Computed values

When a bilayer of WSSe (S-W-Se from the bottom) on WSSe (Se-W-S from the bottom) in AbA BcB stacking (at +4% biaxial strain, sites lettered from the bottom, anions in capitals) is calculated with r2SCAN+rVV10 (remark: not checked against measurements), the electron transfer from the bottom layer to the top layer is 2.42 ×10¹² cm⁻².
We ran r2SCAN+rVV10 on the band of the antisymmetric C-H stretch of CH3 bonded to Si (6 modes per cell) at the reacting site before the step O-SiMe3* + Al2Me6 → O-Al2Me5* + SiMe4 (earlier: SiMe3(NMe2) binds at O-H and loses NMe2 as HNMe2) on surface-hydroxylated α-Al2O3(0001) with bridge-bonded OH at an areal density of 15.3 nm⁻² (slab model with a cell area of 1.4 nm²) (remark: such values missed their lab check in r2SCAN+rVV10) and found that its harmonic wave number of the lowest-energy mode in the band is 3071 cm⁻¹ and its maximum harmonic wavenumber among the band's modes is 3098 cm⁻¹.
When the reactant complex of the gas-phase protolysis Zn(C2H5)2 + (CH3)3CNH2 → Zn((CH3)3CNH)(C2H5) + C2H6 (singlet) is calculated with ωB97X-D3(BJ), the entropy relative to the separated reactants at 298 K and 1 bar is -176.6 J/(mol K) and the net charge of the first reactant fragment from Hirshfeld population analysis is -0.20 e.
We ran r2SCAN+rVV10 on the band of the O-H stretch of weakly hydrogen-bonded OH bonded to Si (the higher in wavenumber of 2 such; 2 modes per cell) at the reacting site before the step O-H* + SiH2I2 → O-SiH2I* + HI on α-cristobalite SiO2(101) surface with 4.9 single silanol groups per nm² (slab model with a cell area of 1.6 nm²) (remark: such values missed their lab check in r2SCAN+rVV10) and found that its intensity-weighted ⟨ν̃_harm⟩ is 3773 cm⁻¹ and its harmonic wavenumber after deuteration (H → D) is 2747 cm⁻¹.
We ran rev-vdW-DF2 on an ordered monolayer of the thiol C18H38S (R-SH → RS* + ½ H2, R = octadecyl) on tetragonal W2N of β-Mo2N type, bare (001) surface (packing density 3.64 molecules/nm², 2 per supercell) (remark: not checked against measurements) and found that its work function of the bare surface is 4.23 eV.
When the reaction cyclo[CH(O)CHCHCHCHCH]* → C6H6* + O* on Rh(100) is calculated with rev-vdW-DF2 (remark: this method missed its lab check), the forward activation barrier from the adsorbed reactant is 0.36 eV.
When a Si atom (bonded to 3 H and N) of intact adsorbed trisilylamine on clean c-TaN(100) with a distorted structure (areal coverage of 0.65 per square nanometer) is calculated with r2SCAN on r2SCAN+rVV10 geometries (remark: the thin slab distorts; the surface is metastable, as it has a lower form; at best metastable, as a reacted form is lower; a bond of the surface opens), the ground-state QTAIM charge of Si is 2.73 e, the Bader charge on Si in the core-hole state, including the charge of the hole is 1.86 e and the adsorbate Bader electron gain in the core-hole state (overstates charge transfer) is 0.58.
We ran r2SCAN+rVV10 on an isolated Nb adatom at the B-type step (triangular microfacet) on Pt(111) (remark: this method missed its lab check on metal adatoms; the adatom is metastable, as it's lower once it enters or rearranges the surface; the slab's magnetism may be an artefact) and found that its step-foot adsorption energy, E_ads = E(slab+atom) − E(slab) − E(atom) is -8.066 eV.
When reaction of In(OH)2(H2O)-OGa(OH)2(H2O) with HF2⁻ in water breaking the In-O bond (cluster model of an In, Ga, Zn or Sn oxide such as IGZO or ITO) (1 M etchant, 3 more waters treated explicitly, bond from the metal to the incoming group forms first) is calculated with ωB97M-V/C-PCM//B3LYP-D4 (remark: this method missed its lab check; includes the metal's uptake of water; the metal may hold too few waters; forms with a further bridge, which can be much lower, were left out), the ΔG‡(TS2) with respect to the separated reactants for In–F bond formation at 25 °C is -66.0 kJ mol⁻¹.
We ran r2SCAN-D4/SMD//B3LYP-D4 on the aqueous-phase oxidation of the germanium–silicon bond in GeH(OH)2-SiH3 (a model cluster for SiGe) using H2O2 as the oxidant along with HF (+3 explicit H2O, [preassociated etchant] = 1 M, stepwise oxidation) (remark: this method missed its lab check) and found that its Gibbs energy of the fourth intermediate relative to the separated reactants (with the bond broken and nothing in its place, 25 °C) is 10.6 kJ/mol, its Gibbs energy of the fifth transition state relative to the separated reactants (Ge-O forms, O-O breaks and 3 H transfers, 25 °C) is 30.2 kJ/mol and its G_rel of the product complex (25 °C, reference: infinitely separated reactants) is -441.6 kJ mol⁻¹.
We ran r2SCAN+rVV10 on rev-vdW-DF2 geometries on an ordered monolayer of the carboxylic acid C13H26O2 (R-COOH → RCOO* + ½ H2, R = dodecyl) on bare Ti(0001) (3.85 molecules per nm², 2 per cell) (remark: this kind of calculation missed its lab check; r2SCAN+rVV10's magnetism here may be an artefact; such changes were mostly too negative; a carboxylate has bent over, and binds through its carbon too; without spin, though the layer may be magnetic) and found that its ΔWF upon coating is -1.70 eV.
When atomic chlorine (one atom) on free-standing pristine ML 1H-MoS2 is calculated with rev-vdW-DF2 on r2SCAN+rVV10 geometries (remark: r2SCAN+rVV10 missed the one such barrier measured; bonds of the sheet break open; new bonds form within the sheet; the atom probably desorbs more easily than it passes; partly strain, at r2SCAN+rVV10's lattice constant), the barrier to cross the sheet from the site where it first adsorbs is 7.58 eV.
When the aqueous conversion of [Ca(C2H4O7P2)(H2O)5]²⁻ (pentagonal bipyramidal, singlet, ligand bound by 2 phosphoryl O, protonated at alcohol O) to [Ca(C2H4O7P2)(H2O)4]²⁻ (pentagonal bipyramidal, singlet, ligand bound by 3 phosphoryl O, protonated at alcohol O) (balanced by liquid water; ligand, in any protonation state: 1-hydroxyethane-1,1-diphosphonate) is calculated with ωB97M-V/SMD//B3LYP-D4 with no outer waters (remark: not checked against measurements), the ΔG°(25 °C) is -6.1 kJ mol⁻¹.
We ran optB88-vdW on rev-vdW-DF2 geometries on an ordered monolayer of the thiol C7H8S (R-SH → RS* + H*, R = benzyl, H* on a surface anion) on bare GaN(10-10) (2.43 molecules per nm², 2 per cell) (remark: this kind of calculation missed its lab check; such changes were mostly too negative) and found that its surface-dipole contribution to the work function change on coating (vacuum-level step, no band bending) is -0.35 eV.
When baddeleyite-type (P21/c) ZrO2 with La substituting 6.25% of the cations, dopant-compensating vacancies on 1.56% of the O sites and additional uncompensated vacancies on 3.12% of the O sites (no applied stress, one SQS realization with cell contents Zr30La2O61) is calculated with HSE06 on r2SCAN+rVV10 geometries (remark: not checked against measurements), the highest occupied energy level vs. that of the polar Pca2_1 polymorph, aligned on the anions is -0.05 eV and the CBO with respect to the polar Pca21 phase, aligned at the anions is 0.16 eV.
We ran r2SCAN with HSE06 band edges on Mn on Al's site in InAlP2 [P-4m2] (in the growth that favours it most, with chemical potentials relative to the elements of -0.71 eV for Mn and -0.98 eV for Al) (remark: not converged with the cell's size; not checked against measurements) and found that its energy of formation for net charge +1 with the electron chemical potential at the VBM is 0.89 eV.
When an O vacancy holding one H in amorphous In-Nb oxide (In:Nb = 5:1) (mean over sites) is calculated with DD-PBE0 + transition-state theory with r2SCAN prefactors (remark: a learned potential made the glass; not checked against measurements), the order of magnitude (log10) of the per-second rate of the lowest-barrier hop from H on metal to hydroxyl at 100 °C, charge +1 is -2.8, the order of magnitude (log10) of the per-second rate of the lowest-barrier hop from H on metal to hydroxyl at 250 °C, charge +1 is 1.8 and the order of magnitude (log10) of the per-second rate of the lowest-barrier hop from H on metal to hydroxyl at 400 °C, charge +1 is 4.4.
When gaseous P(OH)2 (name: dihydroxophosphorus) is calculated with binary-encounter-Bethe (BEB) theory on Hartree-Fock orbitals with an ωB97M-V threshold (remark: this method missed its lab check), the σ_max (total electron-impact ionization) is 6.69 Å².
When an O vacancy with added N near the interface of amorphous ZrO2 on amorphous SiO2 (0.3 Å into the amorphous ZrO2 from interface 1) is calculated with DFT-HSE06 (remark: one site in one model; a lower structure may be missing; not checked against measurements), the reaction energy for defect passivation using N2 molecules as source or sink of atoms, Fermi level at the middle of the amorphous ZrO2 band gap (exothermic negative) is 0.77 eV and the E_reaction (passivation by NH3, −3/2 H2) at EF = E_midgap of a-ZrO2, negative for exothermic is 1.88 eV.
When Mn at the coincidence interface of Mo(110) with Ti(0001) (one solute atom per 1.05 nm², matched at 15:14 surface cells, rotated by 0.4°, Ti strained by 1.4% and -0.6%) is calculated with DFT-PBEsol (remark: not checked against measurements; an idealized interface, with no sites tried inside the Ti; the partner has distorted), the minimum segregation energy over all sites, relative to a substitutional site in bulk Mo (negative if bound) is -1.86 eV.
When a surface O atom (bonded to 3 Zn, and to Ga of the adsorbate; 0.1 Å above the adsorbate-free surface's top heavy atom; one of 2 alike) beside the adsorbed product of the step GaMe3 → GaMe2* + Me* on clean wz-ZnO(10-10) surface (areal coverage of 0.75 per square nanometer) is calculated with PBEsol ΔSCF on r2SCAN+rVV10 geometries (remark: its lab check passed, but had no case like this; the product may have lower forms), the O 1s core ionization energy (relative to the vacuum level of the surface with no adsorbate, calibrated using one experimental peak) is 535.43 eV and the O 1s binding energy shift relative to the substrate peak is -0.19 eV.
We ran DFT-r2SCAN on Mg/Hf co-substituted AlN in the layered hexagonal phase, kept flat, with cation-site fractions of 16.7% and 16.7%, respectively (εxx = εyy = +1% referred to the wurtzite phase's (0001) plane, one SQS realization, Al32Mg8Hf8N48) (remark: the same calculation in HSE06 missed its lab check) and found that its calculated bandgap energy (counting any defect levels) is 1.27 eV.
We ran RPBE//rev-vdW-DF2 on CH3CH(CH2)NC(CH3)NCH(CH3)CH3 adsorbed on Co/Si-terminated CoSi(100) precovered with 15.4 Si per nm² (1.56 nm² cell) (remark: the same calculation in rev-vdW-DF2 missed its lab check on clean surfaces; the surface itself rearranges; the layer rearranges into a lower form than its reference; an adsorbed state may be short-lived; the layer is metastable) and found that its E_f [CH4(g)/NH3(g)/H2(g) reference] is 8.24 eV and its coverage-induced change in adsorption energy from the clean surface (positive if weaker) is -0.09 eV.
We ran DD-PBE0 on HSE06 geometries on C on N's site next to Si on Al's site in wurtzite AlN [P63mc] (charge +1, spin 1/2, about Cs symmetry, nucleus: Al with 4 N at 1.88 to 1.94 Å, 2.95 Å from the atom with the most spin) (remark: the isotropic part lacks core polarization) and found that its ²⁷Al isotropic hyperfine coupling constant is 7.17 MHz and its ²⁷Al dipolar hyperfine coupling b (A∥ = a_iso + 2b) is 0.36 MHz.